compound; case; theory; largest-magnitude change in C-N bond length on adsorption (signed) [Å]
SiH2(NHtBu)2 adsorbed on bare monoclinic ZrO2(-111); coverage 0.75 per nm², intact; r2SCAN+rVV10; 0.037